Computed values

the second transition state in the aqueous cleavage of the Zr-N bond of Zr(OH)3-NH2 (a cluster model of the oxidised surface of a nitride of Zr) by HCl, 3 further explicit waters, etchant at 1 mol/L, its parts already together, a path on which the metal first binds the new group; at this point: Zr-O forms and Zr-N breaks by B3LYP-D4/C-PCM → Zr-N distance (bond to the leaving group) 2.975 Å, magnitude of the imaginary frequency 168 cm-1, Zr-O distance (forming bond) 2.381 Å, angle between the forming bond and the bond to the leaving group 61 degrees